First-principles data

We ran r2SCAN+rVV10 on Bi24RhSb7Se48 (Cm, No. 8) and found that its enthalpy of formation is -0.4 eV atom⁻¹.

We ran r2SCAN+rVV10 on LaSc3Te6 (P2_1/m, No. 11) and found that its enthalpy of formation is -1.5 eV atom⁻¹.

When CoAl15Ge16O48 (P312, No. 149) is calculated with r2SCAN meta-GGA, the enthalpy of formation is -2.4 eV atom⁻¹.

When BiCd15Se16 (Im-3m) is calculated with B3LYP, the enthalpy of formation is -0.6 eV atom⁻¹.

We ran r2SCAN+rVV10 on Nd3NSe3 (Pnma, No. 62) and found that its enthalpy of formation is -2.1 eV atom⁻¹.

When MnPd7P2 (I4/mmm) is calculated with r2SCAN meta-GGA, the enthalpy of formation is -0.5 eV atom⁻¹.

We ran r2SCAN meta-GGA on TiWB2 (Amm2, No. 38) and found that its enthalpy of formation is -0.8 eV atom⁻¹.

When KU2O6 (Fm-3m, No. 225) is calculated with r2SCAN meta-GGA, the enthalpy of formation is -3.2 eV atom⁻¹.

We ran r2SCAN meta-GGA on BaCr2As2 (I4/mmm, No. 139) and found that its enthalpy of formation is -0.7 eV atom⁻¹.

We ran r2SCAN+rVV10 on Y4AsSe3 (I4/mmm, No. 139) and found that its enthalpy of formation is -2.0 eV atom⁻¹.

When La5RhGa2 (Pbam) is calculated with r2SCAN meta-GGA, the enthalpy of formation is -0.6 eV atom⁻¹.

When RuCdIn2 (P4_2/mnm, No. 136) is calculated with r2SCAN+rVV10, the enthalpy of formation is -0.1 eV atom⁻¹.